Calculated properties

crystal; theory; remark; energy change of the surface reaction, each species adsorbed on its own [eV]
the reaction CH2CHCHCH2O* → CH2CHCCH2O* + H* on Ru(10-11); rev-vdW-DF2; not checked against measurements; -0.47
Mo(321) surface reaction Cp → cyclo[CCHCHCHCH] + H (all species adsorbed); RPBE//rev-vdW-DF2; not checked against measurements; -0.28